DFT results

- TaPd5 (Cmmm): r2SCAN+D3(BJ)+SOC mean density of states in a window of roughly ±0.2 eV centred on E_F 0.480 states/eV per atom
- NbNi4 (I4/m), on the lattice of NbPt4: LDA (VWN) mean density of states in a window of roughly ±0.2 eV centred on E_F 1.666 states/eV per atom
- ZnFe6Ge (P4/mmm), (001)-plane biaxial strain: -1.6%: PBEsol+SOC mean density of states in a window of roughly ±0.2 eV centred on E_F 0.548 states/eV per atom, max. atomic spin moment m_s 2.430 μB, max. abs. orbital moment on a single atom 0.064 μB
- SnAg3 (P6_3/mmc): DFT-r2SCAN mean density of states in a window of roughly ±0.2 eV centred on E_F 0.262 states/eV per atom
- NbHf2Sb (P4/mmm): DFT-r2SCAN mean density of states in a window of roughly ±0.2 eV centred on E_F 0.577 states/eV per atom, mean carrier speed at the Fermi energy 4.538 10⁵ m/s
- InIr4Y (F-43m), lattice fixed to that of YNi4In: DFT-PBEsol mean density of states in a window of roughly ±0.2 eV centred on E_F 0.726 states/eV per atom, isotropically averaged Drude plasma energy 4.064 eV, bulk resistivity × MFP, directional mean 10.76 10⁻¹⁶ Ω m²
- Sn2AlYMg (P3m1): vdW-DF3-opt1 mean density of states in a window of roughly ±0.2 eV centred on E_F 0.195 states/eV per atom
- PbGe2Si2 (R3m), on the lattice of SnGe2Si2: DFT-HSE06 mean density of states in a window of roughly ±0.2 eV centred on E_F 0.021 states/eV per atom
- ZnTa4C2P (P-6m2): DFT-PBEsol mean density of states in a window of roughly ±0.2 eV centred on E_F 0.326 states/eV per atom, Hill-averaged shear modulus G_H 134.0 GPa, Young's modulus (Voigt–Reuss–Hill average) 331.6 GPa, elastic tensor component C11 381.6 GPa, elastic tensor component C12 109.4 GPa, elastic tensor component C13 146.7 GPa
- La2Pd2PBiO2 (P4mm), external pressure of 5 GPa: r2SCAN+D3(BJ)-ATM mean density of states in a window of roughly ±0.2 eV centred on E_F 0.417 states/eV per atom
- VZrS3Se (P3m1): rev-vdW-DF2 mean density of states in a window of roughly ±0.2 eV centred on E_F 0.331 states/eV per atom, spin polarization around the Fermi energy 70.60 %, max. atomic spin moment m_s 1.110 μB
- Pb4PtPd3 (Pm): r2SCAN+SOC mean density of states in a window of roughly ±0.2 eV centred on E_F 0.356 states/eV per atom
- SnZnCa (P6_3mc), external pressure of 1.5 GPa: OFR2 mean density of states in a window of roughly ±0.2 eV centred on E_F 0.095 states/eV per atom
- Al4NbTi (Amm2): DFT-PBEsol mean density of states in a window of roughly ±0.2 eV centred on E_F 0.424 states/eV per atom, Hill-averaged shear modulus G_H 87.02 GPa, Young's modulus (Voigt–Reuss–Hill average) 212.2 GPa, isotropically averaged Drude plasma energy 4.089 eV, bulk resistivity × MFP, directional mean 15.51 10⁻¹⁶ Ω m², ν_VRH 0.220
- Ti4CN2 (I-4m2): rev-vdW-DF2 mean density of states in a window of roughly ±0.2 eV centred on E_F 0.693 states/eV per atom
- NbZrBa2O6 (Fm-3m): DFT-r2SCAN mean density of states in a window of roughly ±0.2 eV centred on E_F 0.221 states/eV per atom